DFT results

c-Si, (Sb_Si + Pt_Si) complex, charge 0, spin 1/2, about Cs symmetry, nucleus: Si with 3 Si at 2.33 to 2.35 Å and 1 Sb at 2.53 Å, 4.07 Å from the atom with the most spin | HSE06 (remark: the isotropic part lacks core polarization) | smallest-magnitude principal value of the ²⁹Si hyperfine tensor: -10.7 MHz | ²⁹Si principal hyperfine coupling constant (intermediate in magnitude): -11.1 MHz | largest-magnitude principal value of the ²⁹Si hyperfine tensor: -23.2 MHz
Ti(OiPr)4 adsorbed on Si0.5Ge0.5(100)-(2×1), with one Cl on each dimer atom, coverage 0.41 per nm², intact | r2SCAN+rVV10 (remark: not checked against measurements; one random arrangement of the alloy; at best metastable, as a reacted form is lower in r2SCAN+rVV10) | adsorption energy, negative when adsorption is favourable: -0.78 eV
Ni2Si (space group No. 62), lithium diffusing by the vacancy mechanism, on Ni's site, paired with a vacancy of Ni, axes b < a < c | r2SCAN (remark: not checked against measurements) | solute–vacancy binding energy (positive = attractive): 0.13 eV
the gas-phase dissociative ionization e⁻ + MoCl(NCMe)2 → Mo(NCMe)2⁺ (rearranged) + Cl + 2 e⁻, NCMe: acetonitrile | ωB97M-V//ωB97X-D3(BJ) (remark: not checked against measurements) | 0 K thermochemical threshold energy: 9.73 eV
Ga_As near the pseudomorphic In0.5Ga0.5As/InP(001) heterointerface, 3.8 Å into the In0.5Ga0.5As from interface 1, at a site bonded to 2 Ga + 2 In | HSE06 (remark: one site in one model) | total spin moment in charge state 0: 0.00 μB | minimum bond length at the Ga atom (Ga–Ga bond), charge state 0: 2.416 Å | intrinsic atomic orbital charge, Ga atom, q = 0: -0.17 e
hydroxylated monoclinic ZrO2 (-111) facet with 4.5 μ-OH groups per nm², Hf atom (bonded to 4 F, and to 2 O of the surface) of intact adsorbed HfF4, coverage 0.75 per nm² | PBEsol ΔSCF on r2SCAN+rVV10 geometries (remark: not checked against measurements; a bond of the surface opens; less sure for a transition metal in a compound) | Hf 4f7/2 core-level shift with respect to Hf bound to 4 F atoms in gaseous HfF4: -3.16 eV
adsorbed Mg cluster of size n = 5 on Ta(110), lowest form found, unreacted with the surface | RPBE (remark: the same calculation in r2SCAN+rVV10 missed its lab check; a larger cell may hold a lower, longer shape) | E_(N−1) + E1 − EN (adsorbed clusters and isolated adatom): 0.06 eV
RhCl3 adsorbed on the H-precovered (11.9 nm⁻²), Al/Rh-terminated RhAl(110) surface, 1.01 nm² cell | optB88-vdW//rev-vdW-DF2 (remark: the same calculation in rev-vdW-DF2 missed its lab check on clean surfaces; it may split as it lands; an adsorbed state may be short-lived) | weakening of adsorption relative to the clean surface (positive if weaker): -0.01 eV